Simulation summary

[DFT-r2SCAN] NiAl3 [Pnma], cementite-type structure, axes c < a < b, in tension along [100], other stresses relaxed: softest optical mode frequency at Γ, 10% tensile strain, imaginary values negative = 2.11 THz